Calculations on rhombohedral MgCdPd<sub>3</sub>Si [#160] (+1.6% uniaxial strain along [1-100]) with r2SCAN meta-GGA yield a calculated VBM–CBM gap of 0.00 eV. Calculations on Pd3SnSe5 [R3] with GGA-PBEsol yield a ΔH<sub>f</sub> of -0.34 eV atom⁻¹.